Simulation summary

r2SCAN+U+rVV10 predicts that the cobalt molybdenum fluoride CoMoF7 in P21, No. 4 has a crystal density of 4.27 g cm⁻³ and a decomposition energy ΔE_d (compound minus competing phases) of 60 meV per atom.
r2SCAN+rVV10 gives the indium gallium antimonide InGaSb4 in P-3m1, No. 164 a crystal density of 6.95 g cm⁻³, a decomposition energy ΔE_d (compound minus competing phases) of 165 meV per atom, a cohesive energy per atom of 2.78 eV/atom and a Fermi-level density of states of 0.52 per eV per atom.
GGA-PBEsol gives the strontium cobalt nitride Sr2CoN in I4/mcm, No. 140 a crystal density of 4.34 g cm⁻³, a decomposition energy ΔE_d (compound minus competing phases) of -18 meV per atom and a Fermi-level density of states of 0.66 per eV per atom.
r²SCAN predicts that the gold ruthenium oxide AuRuO2 in P-1, No. 2 has a crystal density of 10.96 g cm⁻³, a decomposition energy ΔE_d (compound minus competing phases) of 261 meV per atom, a cohesive energy per atom of 4.48 eV/atom and a Fermi-level density of states of 0.15 per eV per atom.
r²SCAN gives Sc4Ti2O3N3 in P-3m1 a crystal density of 4.81 g cm⁻³, a decomposition energy ΔE_d (compound minus competing phases) of 116 meV per atom, a cohesive energy per atom of 6.63 eV/atom and a Fermi-level density of states of 0.38 per eV per atom.
r2SCAN+rVV10 predicts that Bi2SiS5 in P-1, No. 2 has a crystal density of 4.67 g cm⁻³ and a cohesive energy per atom of 3.65 eV/atom.
r2SCAN+U+rVV10 predicts that Ta2O5 in I41/amd has a crystal density of 7.63 g cm⁻³. As measured, Ta2O5 (rhombic) has a density of 8.2 g/cm³.
r²SCAN gives the V-Fe-Sn compound V3Fe3Sn4 in P-3m1, No. 164 a crystal density of 7.71 g cm⁻³, a decomposition energy ΔE_d (compound minus competing phases) of 118 meV per atom, a cohesive energy per atom of 4.08 eV/atom and a Fermi-level density of states of 0.42 per eV per atom.
r²SCAN predicts that Ti2Se3 in R-3 has a crystal density of 4.93 g cm⁻³ and a cohesive energy per atom of 4.66 eV/atom.
r²SCAN predicts that Hf5MoN6 in C2/m has a crystal density of 13.04 g cm⁻³, a decomposition energy ΔE_d (compound minus competing phases) of 105 meV per atom, a cohesive energy per atom of 7.16 eV/atom and a Fermi-level density of states of 0.37 per eV per atom.
r2SCAN+D4 predicts that S6O18 in P-1, No. 2 has a crystal density of 2.48 g cm⁻³ and a decomposition energy ΔE_d (compound minus competing phases) of 14 meV per atom. When S6O18 (γ, Pna21) is measured, the density is 2.29 g/cm³.
r²SCAN predicts that the iridium vanadium oxide Ir2VO6 in P42/mnm, No. 136 has a crystal density of 9.46 g cm⁻³, a decomposition energy ΔE_d (compound minus competing phases) of 16 meV per atom and a cohesive energy per atom of 5.50 eV/atom.
r2SCAN+rVV10 gives Zn5CN2 in P3, No. 143 a crystal density of 6.11 g cm⁻³, a decomposition energy ΔE_d (compound minus competing phases) of 72 meV per atom, a cohesive energy per atom of 3.23 eV/atom and a Fermi-level density of states of 0.12 per eV per atom.
r²SCAN predicts that the silver hafnium iridium oxide Ag2HfIrO5 in Pm, No. 6 has a crystal density of 9.26 g cm⁻³, a decomposition energy ΔE_d (compound minus competing phases) of 65 meV per atom, a cohesive energy per atom of 5.28 eV/atom and a Fermi-level density of states of 0.16 per eV per atom.
r²SCAN predicts that the Y-Co-Ni compound Y2CoNi9 in Pmma, No. 51 has a crystal density of 7.95 g cm⁻³, a decomposition energy ΔE_d (compound minus competing phases) of 10 meV per atom, a cohesive energy per atom of 4.84 eV/atom and a Fermi-level density of states of 0.77 per eV per atom.
r²SCAN predicts that the lead nickel oxide Pb2Ni3O9 in I23, No. 197 has a crystal density of 7.51 g cm⁻³, a decomposition energy ΔE_d (compound minus competing phases) of 95 meV per atom, a cohesive energy per atom of 4.12 eV/atom and a Fermi-level density of states of 0.45 per eV per atom.